{"compound": "tetragonal SnZn2S4", "space_group": "I-4", "method": "r2SCAN meta-GGA", "volume per atom [Å3/atom]": 22.4}